## Sn4Zn4Te3Se5 in Cm
HSE06 hybrid DFT results
remark: doubtful: it includes the strain energy of another functional's geometry
ΔE relative to the Cmm2 ordered structure (58% unlike pairs): 2.420 meV atom⁻¹